First-principles data

Y5O4(SeO3)2Cl3 [C2/m]; r2SCAN; valence-band separation Ev1 − Ev2 0.00 eV
AcReO4F2 [P1]; r2SCAN; valence-band separation Ev1 − Ev2 0.07 eV
Tl2TmYSe4 [P2/m]; r²SCAN+rVV10; valence-band separation Ev1 − Ev2 1.00 eV
K2PtU3O12 [R-3m]; r2SCAN; valence-band separation Ev1 − Ev2 0.26 eV
FrCaBiCl6 [P312]; r²SCAN+rVV10; valence-band separation Ev1 − Ev2 0.68 eV
C10H8N2O5 [Ima2]; r²SCAN+rVV10; valence-band separation Ev1 − Ev2 0.04 eV
Cs2NaIrF6 [R-3m]; r2SCAN; valence-band separation Ev1 − Ev2 0.00 eV
RbCaBr2Cl [P4/mbm]; r²SCAN+rVV10; valence-band separation Ev1 − Ev2 0.00 eV